DFT results

* KPr(SO4)2 (P-1), (001) surface, terminated by O over SO and O: r2SCAN meta-GGA surface formation energy 0.41 J/m2
* HfSiO4 (hafnium orthosilicate) (I41/amd), Ti-N pair (Ti_Hf–N_O): HSE06 hybrid DFT (remark: N_O–Ti_Hf(+4) may not be converged; the host may rearrange around N_O–Ti_Hf(+4)) E_bind for (N_O–Ti_Hf)•••• formed from N_O•••• + Ti_Hf× (energy cost of separating the pair) 1.09 eV
* Cd0.625Pd0.375Se (P63mc), random-alloy phase: r²SCAN+rVV10 (remark: The cell didn't keep the structure that is given, since its atoms moved up to 1.2 Å from their sites, the atoms of one kind of site moved 0.47 Å together and it was strained by 12%, so its values are those of a distorted form) mean atomic volume 24.2 Å³/atom
* NiPd2Zn3 (P4/mmm), (100) surface, terminated by half a plane of Zn over NiPd2: r2SCAN meta-GGA outward relaxation of surface Zn atoms relative to the slab center -0.14 Å
* Fe2BP3O12 (P63/m), (0001) surface, terminated by Fe over 3 O, from the bulk band edges: r²SCAN+U conduction band minimum below the vacuum level 3.24 eV
* Cu2GaBS4 (I-4), Mg dopant on a Ga site (Mg_Ga), optimal growth conditions for forming the defect: r²SCAN with HSE06 band edges E_f(q = 0, EF = E_VBM) 1.15 eV, E_f(q = -1, EF = E_VBM) 1.27 eV
* Ca2Pb (Pnma), Pb vacancy: r²SCAN with HSE06 band edges unpaired electron count at charge +1 1, unpaired electron count at charge 0 2
* monoclinic gallia, F-Cl pair (F_O–Cl_O): HSE06 hybrid DFT E_bind for Fermi level at the host's own trapped hole's level (energy cost of separating the pair) -0.22 eV, E_bind for EF = Ev + Eg/2 (energy cost of separating the pair) -0.22 eV, E_bind for n-type limit, EF = Ec (energy cost of separating the pair) -0.22 eV, E_bind for neutral defects (energy cost of separating the pair) -0.22 eV
* bismoclite (bismuthyl chloride), F dopant on an O site (F_O): r²SCAN+rVV10 with HSE06 band edges trap level Et − Ev (+1/0) 3.58 eV, trap depth Ec − Et (+1/0) 0.00 eV
* columbite-type zinc metavanadate, small hole polaron: r2SCAN meta-GGA EST 0.33 eV, level position above the VBM 1.13 eV, strain energy of the distorted lattice 0.80 eV, barrier height for site-to-site hopping 0.18 eV
* V2O5 (vanadia) (C2/m), (001) surface, terminated by O over V, from the bulk band edges: HSE06 hybrid DFT conduction band minimum below the vacuum level 6.35 eV [observed: V2O5 (Pmmn): electron affinity 6.46 eV]
* AlTaO4 (Pbcn), Al on Ta's site: HSE06 hybrid DFT trap level Et − Ev (0/-1) 1.03 eV, trap depth Ec − Et (0/-1) 3.93 eV, trap level Et − Ev (-1/-2) 1.25 eV, trap depth Ec − Et (-1/-2) 3.71 eV
* Ca4Mg3Ag (P4/mmm), (100) surface, terminated by half a plane of Ca over Mg3Ag: r2SCAN meta-GGA isotropic surface stress f (tensile positive) 0.6 N/m
* ZnSeS (S fraction 0.636) (F-43m), random-alloy phase: HSE06 hybrid DFT calculated Eg 2.93 eV
* half-Heusler yttrium palladium bismuthide, (100) surface, terminated by YBi over Pd, from the bulk band edges: HSE06 hybrid DFT ionisation energy 3.33 eV
* Hf5Si3 (P63/mcm), neutral Si vacancy defect (Vac_Si), Si-rich conditions: r2SCAN meta-GGA formation energy before geometry optimization 4.27 eV
* cubic zirconium monocarbide: r2SCAN meta-GGA calculated Eg 0.00 eV
* SrSnS3 (Pnma), Sr on the Sn site (Sr_Sn): r²SCAN with HSE06 band edges unpaired electron count at charge -1 1, unpaired electron count at charge -2 0.00
* double perovskite La2ZnRhO6, (11-3) surface, terminated by O over 3 O: r2SCAN meta-GGA outward relaxation of surface O atoms relative to the slab center -0.38 Å
* Y0.25Sr0.75B6 (Pm-3m), random alloy: r2SCAN meta-GGA ΔE_mix -6.2 meV per atom, regular-solution interaction parameter -0.232 eV per shared site, crystal density 3.53 g cm⁻³, unit-cell volume increase over the Vegard value -0.3 %
* CaZrGeO5 (P-1), (110) surface, terminated by 2 O over O: r2SCAN meta-GGA energy of filled surface states above the top of the valence band 0.58 eV, isotropic surface stress f (tensile positive) 1.7 N/m
* SrGa2Ge2O8 (P21/c), Ga vacancy defect (Vac_Ga), on the 4e position, fractional coordinates 0.43, 0.08, 0.73: r²SCAN with HSE06 band edges (remark: further charges may be stable) trap level Et − Ev (+2/+1) 1.17 eV, trap depth Ec − Et (+2/+1) 3.98 eV, trap level Et − Ev (+1/0) 2.07 eV, trap depth Ec − Et (+1/0) 3.08 eV, trap level Et − Ev (0/-1) 2.17 eV, trap depth Ec − Et (0/-1) 2.98 eV
* LaAuSe2 (Pbcm), (001) surface, terminated by half a plane of AuSe over LaSe, from the bulk band edges: r²SCAN+rVV10 conduction band minimum below the vacuum level 4.44 eV
* Ta5Si (Cmmm), (010) surface, terminated by TaSi over 2 Ta: r2SCAN meta-GGA electron work function 4.07 eV